First-principles data

According to r²SCAN, MnCo₅Ga₂ (space group I4/mmm) has a Mn atomic magnetic moment μ(Mn) of 3.26 μB and a Ga atomic magnetic moment μ(Ga) of -0.06 μB.
At the r2SCAN+rVV10 level, PuI₂Br₆ (space group C2/c) shows a Pu atomic magnetic moment μ(Pu) of 4.05 μB.